Tb3MoB7 (space group Cmcm) was studied in r2SCAN meta-GGA (remark: 4f moments left out), where its net spin moment equals 0.00 Bohr magnetons per atom.
Within r2SCAN meta-GGA, Mn₇PdN₂ (space group P4/mmm) is found to have an average volume per atom of 12.6 Å3/atom.
AgZn2GaSe2S2 (space group Cm) was studied in r²SCAN+rVV10, where its net spin moment equals 0.00 Bohr magnetons per atom.
Sr₂InTaO₆ (space group I4/m) was studied in MPB, on r²SCAN with the gap of HSE06, where its shortest anomalous-dispersion wavelength λ_min of a waveguide equals 583 nm.
Within r²SCAN+U, Cs2NiO2 (space group I4/mmm) is found to have a G-modulus of 10 GPa and an elastic modulus of 27 GPa.
TiCu₃ (space group Pmmn) was studied in r2SCAN meta-GGA, where its G-modulus equals 58 GPa and its elastic modulus equals 156 GPa.
Within r2SCAN meta-GGA, ScHf₂Sb (space group Cmcm) is found to have a calculated density of 9.47 g/cm3, a decomposition energy ΔE_d (compound minus competing phases) of -34 meV/atom, an atomisation energy per atom of 5.43 eV per atom and a D(E_F) of 0.76 per eV per atom.
chalcopyrite AgGaSe₂ was studied in an optimally tuned hybrid (PBE-based), where its optimally tuned α_SR equals 30.8 % and its spread of the Wannier function used for tuning equals 2.45 Å².
CaAgAs (space group P-62m) was studied in r2SCAN meta-GGA, where its calculated density equals 5.78 g/cm3, its decomposition energy ΔE_d (compound minus competing phases) equals -44 meV/atom, its atomisation energy per atom equals 3.51 eV per atom and its D(E_F) equals 0.00 per eV per atom.
Within r²SCAN+rVV10, ordered BeTe₀.₆Se₀.₄ (space group C2) is found to have a calculated density of 4.83 g/cm3, a decomposition energy ΔE_d (compound minus competing phases) of 27 meV/atom and an atomisation energy per atom of 3.86 eV per atom.
Within r2SCAN meta-GGA, stannite Cu₂CdSiTe₄ is found to have a κ_L along the highest-κ direction at 300 K (r2SCAN, BTE) of 5.29 W/(m·K), a Tr(κ_L)/3 of the isotopically pure material at 300 K (BTE, r2SCAN functional) of 4.98 W/(m·K), a proportion of heat-carrying phonon scattering due to four-phonon interactions in an r2SCAN BTE calculation at 300 K of 16.9 %, a MFP below which phonons contribute 50% of κ_lat at 300 K (r²SCAN, BTE) of 117.3 nm, a lattice thermal conductivity along the a axis at 300 K from the Boltzmann transport equation with r2SCAN of 5.29 W/(m·K) and a κ_lat,b (300 K, BTE, r2SCAN) of 5.29 W/(m·K).
Within AMSET without the carriers' screening of phonons (r²SCAN's bands fitted to HSE06's, with spin-orbit coupling), BiNbO4 (space group Pnna) is found to have an AMSET-calculated hole mobility μ_h at 600 K of 1 cm²/Vs, a peak thermoelectric power factor (PF) for holes calculated with AMSET at 600 K of 3.9 μW/(cm K²), a p-type Seebeck coefficient S (10¹⁹ cm⁻³, 600 K, AMSET) of 523 μV K⁻¹, a dimensionless figure of merit at 600 K, optimized over hole concentration, for an assumed phonon thermal conductivity of 0.21, a second-best-axis μ_p at 600 K computed with AMSET of 1 cm²/Vs and a Fröhlich scattering rate for holes in the pristine material at 600 K of 532.7 per ps.
Within phonons at Γ and the response to a field (r²SCAN+rVV10), HgGaAlSe₄ (space group I4̄) is found to have an ε_s (AMSET input) of 11.6 and a ħω_po of 19 meV.
4H-BaSrMn₂O₆ was studied in r²SCAN+U, where its Λ_50 (r2SCAN+U phonon BTE, 300 K) equals 9.9 nm and its Γ_4ph/Γ_total of heat-carrying phonons at 300 K (r2SCAN+U, BTE) equals 14.4 %.
Within HSE06 hybrid DFT, Lu₃TaO₇ (space group C222₁) is found to have a computed smallest valence-to-conduction band separation at the same k-point of 5.20 eV.
perovskite Mn₂CrSbO₆ was studied in r²SCAN+U, where its Λ_50 (r2SCAN+U phonon BTE, 300 K) equals 48.2 nm, its Γ_4ph/Γ_total of heat-carrying phonons at 300 K (r2SCAN+U, BTE) equals 22.1 % and its gain in phonon thermal conductivity at 300 K with a single isotope per element (r2SCAN with a Hubbard U) equals 0.1 %.